{"compound": "Ir3CuAl12", "space_group": "Pmm2, no. 25", "system": "under 10 GPa pressure", "method": "r2SCAN", "longest distance from Cu to its first shell of neighbours [Å]": 2.801, "change in volume [%]": -5.840}
{"compound": "CuZr2", "space_group": "C2/m, no. 12", "system": "-2.4% equibiaxial strain in (010)", "method": "PBEsol", "longest distance from Cu to its first shell of neighbours [Å]": 3.301, "strain normal to the (010) plane [%]": 2.991}
{"compound": "RuIrCu6Al8", "space_group": "Cmmm, no. 65", "method": "PBE", "longest distance from Cu to its first shell of neighbours [Å]": 3.111}
{"compound": "Cu2MnSn", "space_group": "Cmcm", "system": "-0.75% biaxial strain in the (100) plane", "method": "r2SCAN", "longest distance from Cu to its first shell of neighbours [Å]": 3.050, "strain normal to the (100) plane [%]": 0.691}
{"compound": "Cu2WS2Se2", "space_group": "P2, no. 3", "system": "+1.5% [010] uniaxial strain", "method": "rev-vdW-DF2", "longest distance from Cu to its first shell of neighbours [Å]": 2.794}
{"compound": "Cu5NiSn2", "space_group": "Pm", "system": "+0.8% uniaxial strain along [001]", "method": "PBEsol", "longest distance from Cu to its first shell of neighbours [Å]": 2.878, "mean transverse strain [%]": -0.267}
{"compound": "Co5Cu3", "space_group": "Fmm2, no. 42", "method": "PBEsol", "longest distance from Cu to its first shell of neighbours [Å]": 2.513}
{"compound": "RhCu2Al3", "space_group": "Fmm2, no. 42", "method": "r2SCAN", "longest distance from Cu to its first shell of neighbours [Å]": 2.697}
{"compound": "CuGaAsBr", "space_group": "I212121, no. 24", "system": "-0.75% [100] uniaxial strain", "method": "PBE", "longest distance from Cu to its first shell of neighbours [Å]": 2.643, "mean transverse strain [%]": 0.274}
{"compound": "Cu2NiSn", "space_group": "Pm, no. 6", "system": "-0.5% [100] uniaxial strain", "method": "PBEsol", "longest distance from Cu to its first shell of neighbours [Å]": 2.835, "mean transverse strain [%]": 0.175}
{"compound": "Cu3Se2", "space_group": "Cmm2", "method": "r2SCAN", "longest distance from Cu to its first shell of neighbours [Å]": 2.641}
{"compound": "RhCu", "space_group": "Cmmm, no. 65", "method": "r2SCAN", "longest distance from Cu to its first shell of neighbours [Å]": 2.687}